an O vacancy with 2 N in place of 2 O beside it near the interface of amorphous Al2O3 on bixbyite In2O3(001) (in the amorphous Al2O3, 0.1 Å away from interface 1) was studied in HSE06 (remark: one site in one model; a metastable level; includes a wider rearrangement of the stack; this method missed its lab check), where its transition level above valence band of bixbyite In2O3 (+2/+1) equals 1.88 eV and its transition level above valence band of bixbyite In2O3 (+1/0) equals 1.56 eV.